Q: What does HSE06 give for the (100) Zr2TaSi2 surface (No. 127) (17.1 Å film)?
A: The calculated band gap Eg is 0.00 eV.

Task: estimate the HSE06+D3 result for an ultrathin sheet of scandium oxyiodide (No. 12) (1 layer).
Answer: calculated band gap Eg 3.14 eV

Task: estimate the HISS result for the (11-20) surface of HgInPSe (R3m) (10.5 Å film).
Answer: calculated band gap Eg 1.76 eV

Q: What does HISS give for the (110) surface of YAg2Al (Fm-3m) (9.5 Å film)?
A: The calculated band gap Eg is 0.00 eV.